First-principles data

Al2SiO5 layer on the (0001) surface of GaN, N atom (bonded to 1 Si at 1.79 Å and 3 Ga at 1.98 to 2.03 Å; bonded to the added Si; 1.5 Å into the GaN from the interface at the Ga face (0001) of GaN) at a Ga dangling bond (backed by three N) with Si in place of the Ga (charge +1; spin moment 1 μB; 1.0 Å into the GaN from the interface at the Ga face (0001) of GaN) in a stack / PBEsol ΔSCF on HSE06 geometries (remark: atoms' shifts narrowly missed their lab check; one small model of the interface) / contribution of initial-state effects to the nitrogen 1s XPS shift compared with the same atom without the defect: 1.09 eV / screening part of the defect-induced N 1s core-level shift (same atom, with vs. without the defect): -0.05 eV
bare TiN(100), N atom (bonded to 2 C and Hf, and to Ti of the surface; N-C 1.46 to 1.47 Å, N-Hf 2.29 Å, N-surface Ti 2.28 Å; one of 2 alike) of intact adsorbed HfCp(NMe2)3, coverage 0.86 per nm² / r2SCAN ΔSCF on r2SCAN+rVV10 geometries (remark: not checked against measurements) / initial-state part of the N 1s shift (relative to N bonded to 2 C and Hf in gaseous HfCp(NMe2)3, a mean over 3 such atoms, after adding the adsorbate-free surface's work function): 0.90 eV
pseudomorphic Al0.25Ga0.75N on GaN(0001), N atom (bonded to 1 Al at 1.90 Å and 3 Ga at 1.95 to 1.96 Å; 3.2 Å from the defect's centre; 1.0 Å into the Al0.25Ga0.75N from the interface at the Ga face (0001) of GaN) at an N vacancy (charge 0; spin moment 1 μB; 1.0 Å into the Al0.25Ga0.75N from the interface at the Ga face (0001) of GaN) in a stack / PBEsol ΔSCF on HSE06 geometries (remark: atoms' shifts narrowly missed their lab check; one small model of the interface; the alloy is an ordered stand-in; includes this model's interface dipole) / N 1s binding energy shift due to initial-state effects, relative to the line averaged over the GaN interior before the defect is introduced: -0.11 eV / N 1s final-state shift vs. the average peak position in the interior of the pristine GaN: -0.05 eV
bare Cu2O (111) substrate, N atom (in C5H8N2; bonded to 3 C; one of 2 alike) of reacted 1,3-dimethylimidazol-2-ylidene (turned into C5H8N2O (with O from the slab, with no bond to the surface)), coverage = 0.81/nm2 / r2SCAN ΔSCF on r2SCAN+rVV10 geometries (remark: not checked against measurements; another termination may be more stable; the surface is metastable, as it has a lower form; includes a rearrangement of the slab; other products may be lower) / initial-state part of the N 1s shift (relative to N bonded to 3 C in gaseous IMe): 1.94 eV